Calculated properties

CsCrTe2 (No. 160), at a pressure of 1.5 GPa by PBEsol+DMFT → largest long-lived d-shell local moment in the paramagnetic state 3.350 Bohr magnetons, highest instantaneous on-site magnetic moment of the d electrons 3.552 Bohr magnetons
Na2TiWN4 (No. 82) by PBEsol0+SOC → calculated lowest direct band-gap energy E_dir 4.276 eV, Hill-averaged shear modulus GH 39.46 GPa, Young's modulus (Voigt–Reuss–Hill average) 101.0 GPa, c11 136.3 GPa, c12 36.44 GPa, c13 60.71 GPa
Ga3Al2N4Sb (No. 8) by PBEsol → d_min(N–first shell) 1.927 Å, distance from N to its farthest first-shell neighbor 2.078 Å
Cu2RhCo4Ni (No. 123) by PBEsol → density 9.773 g/cm^3, average distance from each atom to its closest neighbor 2.477 Å, a 3.503 Å, cell parameter along the c axis 7.263 Å, average nearest-neighbor distance at the 12-coordinate Cu site 2.508 Å
C14H18Ag2Cl4N2 (C2/m), -3% biaxial strain in the (001) plane by HSE06+D3 → calculated energy gap 1.39 eV
Ga4Al2NSb5 (Pm) by r2SCAN → average distance from the Ga site to its first coordination shell 2.380 Å
CuNiO2 (C2/m), spins 120° spiral by LDA+U (remark: doubtful) → total energy relative to the ferromagnetically initialised calculation 52.18 meV per Ni atom
IrCu4Al2 (No. 166) by SevenNet-0 (machine-learned potential) → ΔEf -0.23 eV atom⁻¹
C2Cl4N3P (Cmcm), at 4 GPa by DD-PBE0 → calculated energy gap 5.67 eV
Re4Se5Te3 (No. 156) by r2SCAN+D3(BJ) → ΔEf 0.00 eV atom⁻¹
MgCd3O4 (Cmmm), Cmmm order by PBEsol → calculated energy gap 0.00 eV
Ti5Cu3Al2 (No. 156) by mBEEF → N(E) within ~0.2 eV of EF 0.750 states/eV per atom